{"formula": "Cl substituting for Al at the Σ5 (210)[001] symmetric tilt grain boundary in CsCl-type RuAl", "case": "substituting for Al 2.7 Å from the boundary plane, one solute atom per 1.19 nm²", "xc": "r²SCAN", "remark": "not checked against measurements", "impurity segregation energy with respect to a substitutional lattice site in bulk RuAl (negative if bound) [eV]": -0.64}
{"formula": "S substituting for Al at the coincidence interface of RuAl(110) with N-terminated TiN(111)", "case": "one solute atom per 1.64 nm², matched at 13:21 surface cells, rotated by 11.3°, TiN strained by 1.7% and -1.2%", "xc": "RPBE", "remark": "not checked against measurements; an idealized interface, with no sites tried inside the TiN", "lowest segregation energy, referenced to a substitutional site in bulk RuAl (negative values favour segregation) [eV]": -0.40}